Within transition-state theory on rev-vdW-DF2//r²SCAN+rVV10, Mo(CO)6 adsorbed on a full inhibitor layer of CF3COOH (bound by CF3COOH + OH* → C2O2F3* + H2O; 3.4 per nm²) on amorphous SiO2 with 4.1 OH per nm² (1.45 nm² cell, gas at 10 Pa) (remark: not checked against measurements; one patch of a glass that a learned potential made; the slab has a lower form; with estimated vibrations) is found to have a log10(equilibrium coverage) of the molecularly adsorbed species at 250 °C, as a fraction of sites and with reactions neglected of -9.1.